Q: What does HSE06 give for Na4PbGe2Te6 (C2)?
A: The calculated smallest valence-to-conduction band separation at the same k-point is 1.80 eV, the calculated E_gap with SO coupling is 1.33 eV and the calculated min. direct gap (incl. SOC) is 1.62 eV.

Q: What does HSE06 give for K3CuP2S7 (P2_1/c)?
A: The calculated smallest valence-to-conduction band separation at the same k-point is 3.48 eV and the calculated E_gap with SO coupling is 3.42 eV.

Q: What does HSE06 give for Na2YScO4 (P2/m)?
A: The calculated smallest valence-to-conduction band separation at the same k-point is 5.87 eV and the calculated E_gap with SO coupling is 5.81 eV.

Task: estimate the HSE06 result for GdI2Cl (C2/m).
Answer: calculated smallest valence-to-conduction band separation at the same k-point 3.89 eV and calculated E_gap with SO coupling 3.45 eV

Q: What does r2SCAN+U give for KUGeO5 (C2/c)?
A: The calculated smallest valence-to-conduction band separation at the same k-point is 2.49 eV and the calculated E_gap with SO coupling is 2.23 eV.

Task: estimate the r²SCAN result for double perovskite Sr2GdNbO6.
Answer: calculated smallest valence-to-conduction band separation at the same k-point 3.57 eV

Task: estimate the GW (G0W0@r2SCAN) result for Cd3(BO3)2 (Pnnm).
Answer: calculated smallest valence-to-conduction band separation at the same k-point 3.84 eV, Z(VBM) 0.78, QP weight at the CBM 0.84, calculated E_gap with SO coupling 3.84 eV and calculated min. direct gap (incl. SOC) 3.84 eV

Q: What does HSE06 give for EuGa2I6 (R3)?
A: The calculated smallest valence-to-conduction band separation at the same k-point is 3.05 eV and the calculated E_gap with SO coupling is 2.73 eV.